DFT results

| Formula | System | Functional | Remark | ¹⁷O quadrupolar coupling constant C_Q [MHz] |
|---|---|---|---|---|
| amorphous InGaZnO4 | O atom (bonded to 2 In, 1 Ga and 1 Zn; 1.85 Å from the defect) at interstitial H (charge +1; as a hydroxyl; nearest metals Zn at 2.2 Å, In at 2.6 Å, Ga at 2.7 Å, In at 2.8 Å and Ga at 2.9 Å) | HSE06 on r²SCAN geometries | such values missed their lab check; a learned potential made the glass | -3.94 |